First-principles data

mBEEF predicts that the Ba1 P2 Pd2 Sr1 (11$\bar{2}$0) surface (P$\bar{3}$m1) (6.2 Å slab) has an electron work function of 3.07 eV.
HSE12s gives the Fe1 Pt2 (001) surface (I4/mmm) (22.6 Å slab) (remark: doubtful) an electron work function of 5.23 eV.
HISS+SOC gives the (010) surface of LaPdAuSn2 (P21/m) (4.6 Å film) an electron work function of 4.38 eV.
r2SCAN+SOC gives the C3 Nb3 Zr1 (11$\bar{2}$0) surface (R3m) (4.7 Å slab) an electron work function of 3.40 eV.